## a free-standing (011) film of 8 cation layers cut from monoclinic (P21/c) HfO2, with 1 × (O replaced by 2 F) on each face per 37 Å² cell
r²SCAN+rVV10 results
remark: not checked against measurements
surface stress along the cell's 5.09 Å edge (positive if tensile): -1.58 N/m
surface stress perpendicular to the cell's 5.09 Å edge (positive if tensile): 2.10 N/m
magnitude of the shear surface stress along the cell's 5.09 Å edge: 0.04 N/m

## gas-phase dissociative electron attachment e⁻ + TMDSO → CH3SiH(O)CH3⁻ + SiHMe2, parent molecule: 1,1,3,3-tetramethyldisiloxane
B2GP-PLYP-D3(BJ)//ωB97X-D3(BJ) results
remark: not checked against measurements
thermochemical threshold energy at 0 K: 2.75 eV